Calculated properties

SrSn3S4 (R-3m) | DFT-PBEsol | shear modulus (Hill average) 31.89 GPa | Young's modulus (Hill average) 81.11 GPa | elastic constant C11 98.53 GPa | elastic constant C12 32.06 GPa | elastic constant C13 46.22 GPa | elastic constant C33 86.37 GPa
In$_2$AlGaTe$_6$ (P1) | PET-MAD-S 1.6 (machine-learned potential) | shear modulus (Hill average) 15.16 GPa | Young's modulus (Hill average) 37.31 GPa | Poisson's ratio (Hill average) 0.230 | longitudinal speed of sound in a polycrystal 2.868 km/s | transverse speed of sound in a polycrystal 1.698 km/s | elastic Debye temperature 172.1 K
Zr$_2$Sn (P6$_3$/mmc) | DFT-PBEsol | shear modulus (Hill average) 58.43 GPa | Young's modulus (Hill average) 150.2 GPa | elastic constant C11 206.4 GPa | elastic constant C12 96.58 GPa | elastic constant C13 51.35 GPa | elastic constant C33 239.0 GPa
chalcopyrite CuBS$_2$ | DFT-PBEsol | shear modulus (Hill average) 67.34 GPa | Young's modulus (Hill average) 171.8 GPa | elastic constant C11 191.1 GPa | elastic constant C12 98.73 GPa | elastic constant C13 97.28 GPa | elastic constant C33 180.2 GPa